| Crystal | Space group | System | Theory | avg. mh* at the HSE06 level [mₑ] |
|---|---|---|---|---|
| GaSiHS | Pnma | - | HSE06 with spin-orbit coupling where it matters, averaged at 300 K | 0.73 |
| SrMgSbCl | R3̄m | - | HSE06 with spin-orbit coupling where it matters, averaged at 300 K, over all directions | 0.50 |
| CuAl₃P₂Se₂ | Pmc2₁ | carriers: holes | HSE06 with spin-orbit coupling where it matters, averaged at 300 K, over all directions | 0.86 |
| AgGaSi₃H₂Cl₃ | P1̄ | carriers: holes | HSE06 with spin-orbit coupling where it matters, averaged at 300 K, over all directions | 0.54 |
| AgAl₃AsPS₂ | Pmc2₁ | carriers: holes | HSE06 with spin-orbit coupling where it matters, averaged at 300 K, over all directions | 0.61 |
| Ca₃Pb₄S₇ | R3 | carriers: holes | HSE06 with spin-orbit coupling where it matters, averaged at 300 K, over all directions | 0.56 |
| Mg23ZnSb4As4N8 | Amm2 | carriers: holes | HSE06 with spin-orbit coupling where it matters, averaged at 300 K, over all directions | 0.45 |
| Ag₂ZnBe₃Al₂Te₈ | P1 | - | HSE06 with spin-orbit coupling where it matters, averaged at 300 K, over all directions | 0.50 |
| Cu₂Al₂Te₃Se | C2 | carriers: holes | HSE06 with spin-orbit coupling where it matters, averaged at 300 K, over all directions | 0.56 |
| CaBePH | P4/nmm | - | HSE06 with spin-orbit coupling where it matters, averaged at 300 K, over all directions | 0.64 |
| AuScO₂ | R3̄m | - | HSE06 with spin-orbit coupling where it matters, averaged at 300 K, over all directions | 0.46 |
| Sr₃PbSe₄ | Pm3̄m | carriers: holes | HSE06 with spin-orbit coupling where it matters, averaged at 300 K, over all directions | 0.14 |
| chalcopyrite Ga₀.₅Al₀.₅As | - | - | HSE06 with spin-orbit coupling where it matters, averaged at 300 K, over all directions | 0.47 |
| CuAlTe₂ | Pmc2₁ | carriers: holes | HSE06 with spin-orbit coupling where it matters, averaged at 300 K | 0.44 |
| Be₂Ga₅P₅Se₂ | Imm2 | carriers: holes | HSE06 with spin-orbit coupling where it matters, averaged at 300 K, over all directions | 0.35 |
| monoclinic Cu₂GeS₃ | - | carriers: holes | HSE06 with spin-orbit coupling where it matters, averaged at 300 K, over all directions | 0.61 |